formula	system	functional	remark	Bader charge of Ru (ground state) [e]	Bader charge of Ru (with the core hole, counting its charge) [e]	range of the initial-state Ru 3d5/2 shifts over the like atoms (highest less lowest) [eV]
Ru(0001), with a quarter layer of O in hcp hollows (2×2)	surface Ru atom (bonded to 9 Ru, and to Br of the adsorbate; 1.2 Å below the adsorbate-free surface's top heavy atom; one of 2 alike) beside intact adsorbed HfBr4, coverage 0.99 per nm²	r2SCAN on r2SCAN+rVV10 geometries	partly dissociated, with a bond stretched by over 18%; a bond of the surface opens	0.06	-0.22	0.09
bare RuAl(110)	surface Ru atom (bonded to 6 Al and 4 Ru, and to 2 C of the adsorbate; 0.2 Å above the adsorbate-free surface's top heavy atom; one of 2 alike) beside reacted Mo(CO)6 (split into C5MoO5 (on Al and Ru) and CO (on Al and Ru)), coverage 1.00 per nm²	r2SCAN on r2SCAN+rVV10 geometries	other products may be lower	-1.14	-1.08	0.32